Simulation summary

Compound, Space group, System, Method, Remark, Result, measured
GeSnO₃, "Pm3̄m, no. 221", -, GGA-PBE, -, mass density 5.997 g/cm³; average nearest-neighbour interatomic distance 2.191 Å; lattice constant a 4.047 Å; mean Sn-site bond distance (CN = 6) 2.023 Å, -
γ-TiAl, "P4/mmm, no. 123", -, GGA-PBEsol, -, mass density 3.938 g/cm³; average nearest-neighbour interatomic distance 2.795 Å; lattice constant a 2.795 Å; lattice constant c 4.039 Å; mean Ti-site bond distance (CN = 12) 2.816 Å, "TiAl (tetragonal P4/mmm): a = 2.831, c = 4.067 Å (phase in multiphase Ta-doped Ti-Al alloy, XRD Rietveld refinement); TiAl (γ, P4/mmm): density = 3.7 g/cm³"
MgTiO₃, "Imma, no. 74", -, GGA-PBEsol, -, mass density 3.937 g/cm³; average nearest-neighbour interatomic distance 1.963 Å; lattice constant a 5.388 Å; b-axis lattice constant 7.410 Å; lattice constant c 5.078 Å; mean Mg-site bond distance (CN = 5) 2.117 Å, MgTiO3 (R-3): density = 3.89 g/cm³
TaNbN, "P3m1, no. 156", -, GGA-PBE, -, mass density 11.65 g/cm³; average nearest-neighbour interatomic distance 2.174 Å; lattice constant a 3.125 Å; lattice constant c 4.851 Å; mean N-site bond distance (CN = 6) 2.176 Å, -
NbSeTe, "P3̄m1, no. 164", -, PBE+D3(BJ), -, mass density 7.089 g/cm³; average nearest-neighbour interatomic distance 2.657 Å; lattice constant a 3.532 Å; lattice constant c 12.99 Å; mean Nb-site bond distance (CN = 6) 2.693 Å, -
La₂ScTiO₆, "P4/mmm, no. 123", -, GGA-PBE, -, mass density 5.971 g/cm³; average nearest-neighbour interatomic distance 2.156 Å; lattice constant a 4.022 Å; lattice constant c 8.021 Å; mean Ti-site bond distance (CN = 6) 1.990 Å, -
NbWCN, Pmm2, -, GGA-PBEsol, -, mass density 11.98 g/cm³; average nearest-neighbour interatomic distance 2.195 Å; lattice constant a 2.840 Å; b-axis lattice constant 2.920 Å; lattice constant c 5.061 Å; mean Nb-site bond distance (CN = 6) 2.217 Å, -
ordered Sn₀.₂₅Si₀.₂₅Ge₀.₅, "Pm, no. 6", "Pm-type order, 44% pairs of dissimilar atoms", GGA-PBE, -, mass density 4.702 g/cm³; average nearest-neighbour interatomic distance 2.491 Å; lattice constant a 7.241 Å; b-axis lattice constant 4.175 Å; lattice constant c 10.23 Å; lattice angle β of the conventional cell 90.05 deg, -
PbHfSi₂O₈, "Imm2, no. 44", -, r²SCAN, -, mass density 7.532 g/cm³; average nearest-neighbour interatomic distance 1.809 Å; lattice constant a 6.430 Å; b-axis lattice constant 6.472 Å; lattice constant c 6.038 Å; mean Pb-site bond distance (CN = 6) 2.124 Å, -
Hg₂ZnS₂Se, "I4̄m2, no. 119", -, GGA-PBEsol, -, mass density 6.971 g/cm³; average nearest-neighbour interatomic distance 2.465 Å; lattice constant a 4.057 Å; lattice constant c 17.64 Å; mean Hg-site bond distance (CN = 4) 2.587 Å, -
AgGeF₆, "P1̄, no. 2", -, GGA-PBEsol, -, mass density 4.595 g/cm³; average nearest-neighbour interatomic distance 1.851 Å; lattice constant a 4.963 Å; b-axis lattice constant 5.172 Å; lattice constant c 5.401 Å; mean Ge-site bond distance (CN = 6) 1.822 Å, -
AgBiO₂, "P2₁/m, no. 11", -, DFT-LDA, -, mass density 8.656 g/cm³; average nearest-neighbour interatomic distance 2.056 Å; lattice constant a 6.438 Å; b-axis lattice constant 3.523 Å; lattice constant c 6.563 Å; lattice angle β of the conventional cell 116.0 deg, -
rh-In₂O₃, -, -, GGA-PBEsol, -, mass density 7.209 g/cm³; average nearest-neighbour interatomic distance 2.133 Å; lattice constant a 5.518 Å; lattice constant c 14.55 Å; mean In-site bond distance (CN = 6) 2.197 Å, "density = 7.31 g/cm³ (rhombohedral), a = 5.478, c = 14.51 Å (rhombohedral)"
InBN₂, "P6̄m2, no. 187", -, rev-vdW-DF2, -, mass density 5.311 g/cm³; average nearest-neighbour interatomic distance 1.901 Å; lattice constant a 3.292 Å; lattice constant c 5.118 Å; mean In-site bond distance (CN = 3) 1.901 Å, -
cubic BaZrO₃, "Pm3̄m, no. 221", (110) plane strained biaxially by +1.6%, GGA-PBE, -, mass density 5.948 g/cm³; average nearest-neighbour interatomic distance 2.293 Å; shortest bond length from Zr to its first coordination sphere 2.120 Å; first-shell Zr bond distance (max.) 2.148 Å; strain perpendicular to the (110) plane -1.057 %, "unstrained BaZrO3 (cubic perovskite, Pm-3m): density = 6.24 g/cm³"
BaPbHf2O6, Pmm2, -, GGA-PBEsol, -, mass density 9.324 g/cm³; lattice constant a 4.139 Å; lattice constant c 4.151 Å, -
Cd₇Pb, "P4/mmm, no. 123", -, r²SCAN, -, mass density 8.900 g/cm³; average nearest-neighbour interatomic distance 3.128 Å; lattice constant a 4.524 Å; lattice constant c 9.062 Å; mean Pb-site bond distance (CN = 12) 3.267 Å, -
Ga5Sb2As3, I-4m2, -, DFT-LDA, -, mass density 5.574 g/cm³; average nearest-neighbour interatomic distance 2.487 Å; lattice constant a 4.105 Å; lattice constant c 28.88 Å; mean Sb-site bond distance (CN = 4) 2.584 Å, -
Al₃AsSe₃, "R3m, no. 160", -, r²SCAN, -, mass density 3.983 g/cm³; average nearest-neighbour interatomic distance 2.576 Å; lattice constant a 7.851 Å; lattice constant c 9.204 Å; mean Al-site bond distance (CN = 14) 3.518 Å, -
Ti₂RuNiSi₂, "R3̄m, no. 166", -, DFT-LDA, -, mass density 5.834 g/cm³; average nearest-neighbour interatomic distance 2.405 Å; lattice constant a 3.823 Å; lattice constant c 21.03 Å; mean Ti-site bond distance (CN = 7) 2.567 Å, -
Zr₂CSn MAX phase, -, -, GGA-PBE, -, mass density 7.152 g/cm³; average nearest-neighbour interatomic distance 2.515 Å; lattice constant a 3.378 Å; lattice constant c 14.72 Å; mean Zr-site bond distance (CN = 3) 2.315 Å, "density = 7.16 g/cm³ (211 MAX phase, theoretical density from lattice parameters), a = 3.35, c = 14.57 Å (MAX phase)"
Au₂CoSn, "P6̄m2, no. 187", -, GGA-PBEsol, not the ground state, mass density 12.26 g/cm³; average nearest-neighbour interatomic distance 2.645 Å; lattice constant a 3.795 Å; lattice constant c 6.204 Å; mean Co-site bond distance (CN = 6) 2.603 Å, -
RuNi3Si4, Pm, -, r²SCAN, -, mass density 6.563 g/cm³; average nearest-neighbour interatomic distance 2.305 Å; lattice constant a 5.390 Å; b-axis lattice constant 3.055 Å; lattice constant c 5.985 Å; lattice angle β of the conventional cell 90.13 deg, -
B20 CoSi, P213, +1.5% biaxial strain in the (001) plane, GGA-PBE, -, mass density 6.529 g/cm³; average nearest-neighbour interatomic distance 2.319 Å; shortest bond length from Co to its first coordination sphere 2.319 Å; first-shell Co bond distance (max.) 2.753 Å; strain perpendicular to the (001) plane -1.113 %, unstrained CoSi (P213): density = 6.58 g/cm³
CrNbN₂, "P4/mmm, no. 123", antiferromagnetic order between adjacent (100) planes, GGA-PBEsol, -, mass density 7.449 g/cm³; average nearest-neighbour interatomic distance 2.114 Å, -
ScBa₂TaO₆, "P4/mmm, no. 123", "P4/mmm-type order, 33% pairs of dissimilar atoms", r²SCAN, -, mass density 7.042 g/cm³; average nearest-neighbour interatomic distance 2.173 Å, -
Cs₂Te, "P6₃/mmc, no. 194", -, GGA-PBE, -, mass density 4.311 g/cm³; average nearest-neighbour interatomic distance 3.886 Å; lattice constant a 6.423 Å; lattice constant c 8.481 Å; mean Te-site bond distance (CN = 3) 3.709 Å, Cs2Te (Pnma): density = 4.3 g/cm³ (pycnometric)
NaLaSn₂O₆, "I4̄2m, no. 121", -, GGA-PBEsol, -, mass density 6.387 g/cm³; average nearest-neighbour interatomic distance 2.144 Å; lattice constant a 5.604 Å; lattice constant c 8.202 Å; mean Na-site bond distance (CN = 20) 3.103 Å, -
CsTlBr₃, "Fm3̄m, no. 225", -, DFT-LDA, -, mass density 5.332 g/cm³; average nearest-neighbour interatomic distance 3.012 Å; lattice constant a 11.29 Å; mean Br-site bond distance (CN = 2) 2.821 Å, -
Ag₂Co₇Sn₂Bi, "P3m1, no. 156", -, GGA-PBE, -, mass density 10.19 g/cm³; average nearest-neighbour interatomic distance 2.576 Å; lattice constant a 4.337 Å; lattice constant c 10.75 Å; mean Co-site bond distance (CN = 14) 2.840 Å, -
TiTaAg₂, "P4/mmm, no. 123", -, GGA-PBE, -, mass density 10.61 g/cm³; average nearest-neighbour interatomic distance 2.855 Å; lattice constant a 2.855 Å; lattice constant c 8.540 Å; mean Ag-site bond distance (CN = 12) 2.911 Å, -
W₄C₃Si₅, "Cm, no. 8", -, GGA-PBE, -, mass density 10.20 g/cm³; average nearest-neighbour interatomic distance 2.145 Å; lattice constant a 7.901 Å; b-axis lattice constant 4.531 Å; lattice constant c 8.327 Å; lattice angle β of the conventional cell 94.98 deg, -